Q: What does PET-OMat-S (machine-learned potential) give for W$_{2}$SSe$_{3}$ (space group P3m1) (remark: doubtful: it includes the strain energy of another functional's geometry)?
A: The energy relative to the P-3m1 ordering with 20% unlike pairs is 0.172 meV/atom.